DFT results

DFT-PBE run on A15 Ta₃Sn finished: unit-cell edge length a = 5.321 Å; vs experiment: a = 5.276 Å (A15)
DFT-r2SCAN run on Tl2AlInSe4 (I-42m), (100) surface, 4.0 Å film finished: electron affinity χ = 4.5 eV
DFT-PBEsol run on R-Nb2O5 (C2/m), Ru substituting for Nb, 12.5% Ru finished: computed E_LUMO − E_HOMO = 0.172 eV
DFT (LDA) run on tellurium-I(10-11), slab thickness = 14.8 Å finished: work function φ = 4.8 eV; vs experiment: Te (P3121): work function = 5 eV (photoelectric)
DFT-PBE run on Mo₃TlTe₃ (molybdenum thallium telluride) (P6₃/m), (0001)-oriented surface, slab thickness = 9.2 Å finished: electron affinity χ = 4.3 eV
DFT (LDA) run on HfVH₄ (hafnium vanadium hydride) (R-3m), neutral H vacancy defect (Va(H)) (10-fold site), 24-atom simulation cell finished: average DOS within approximately ±0.4 eV of the Fermi level = 0.540 states/eV per atom, total spin moment per cell = 0.000 Bohr magnetons, largest atomic spin magnetic moment = 0.001 Bohr magnetons
rev-vdW-DF2 run on ordered Hf₀.₂Ti₀.₈Se₂ (P-3m1), Sb substituting for Se (SbSe) (site 4 of 5), dopant: Sb, 3.33% finished: average DOS within approximately ±0.4 eV of the Fermi level = 0.362 states/eV per atom
DFT-PBEsol run on epsilon-iron monosilicide(001), slab thickness = 8.8 Å (remark: doubtful) finished: work function φ = 4.6 eV
SCAN run on ordered Ta₀.₅Nb₀.₅Co₂ (F-43m), Hf substituting for Ta (HfTa), substitution level 1/4 (remark: doubtful: the average over energy may be far from the value at the Fermi level itself, and can even change the other way) finished: spin polarization around the Fermi energy = 13.15 %
DFT-HSE06 run on Hf₂ZrS₃Se₃, neutral S-on-Se antisite (SSe) (next to 1 Hf and 2 Zr) in a sheet, 27-atom simulation cell finished: computed largest spacing between adjacent energy levels near the Fermi level = 1.472 eV, computed E_LUMO − E_HOMO = 1.472 eV
DFT-r2SCAN run on NiAl2 (Immm), (001) surface, 16.0 Å film finished: average DOS within approximately ±0.2 eV of the Fermi level = 0.433 states/eV per atom
MACE-MPA-0 (machine-learned potential) run on ordered Hg₀.₅Zn₀.₅O (R3m), neutral Hg vacancy defect (VHg), 28-site supercell, all Δμ = 0 relative to the elemental phases finished: defect formation energy = 1.9 eV
DFT-PBEsol run on WC-type molybdenum phosphide finished: unit-cell edge length a = 3.210 Å, c-axis lattice parameter = 3.173 Å, crystallographic density D_x = 7.441 g/cc, mean nearest-neighbour (NN) spacing = 2.440 Å, shortest nearest-neighbor distance = 2.440 Å; vs experiment: a = 3.223, c = 3.191 Å (WC type), density = 7.34 g/cm³
optB86b-vdW run on Sn₃SSeTe (P3m1) finished: computed energy band gap = 0.3 eV
DFT (LDA) run on tantalum ditelluride (R-3m), sheet, number of layers: 1 finished: work function φ = 4.7 eV
MACE-MPA-0+D3(BJ) (machine-learned potential) run on GaAlO₃ (gallium aluminum oxide) (R-3), (0001)-oriented surface, slab thickness = 17.9 Å finished: surface energy = 1.4 J/m2